DFT results

Formula & System & Method & Wall thickness 2ξ for a tanh profile [angstrom] \\
\hline
180-degree domain wall on (11-20) in R3c-phase LiTaO$_3$ & Y-wall, +2% biaxial strain in the plane normal to the polar axis & DFT-r2SCAN & 2.9 \\